Simulation summary

- InGaZnO4 in the amorphous phase, O atom (bonded to 1 In, 1 Ga and 2 Zn; 3.00 Å from the defect) at an O vacancy holding one H (charge +1; as H on metal; the missing O was bonded to 1 In, 1 Ga and 1 Zn; nearest metals Ga at 2.0 Å, In at 2.3 Å, Zn at 2.5 Å, Ga at 2.8 Å and Ga at 3.2 Å): LAK on r2SCAN geometries (remark: such values missed their lab check; a learned potential made the glass) C_Q(¹⁷O) -2.86 MHz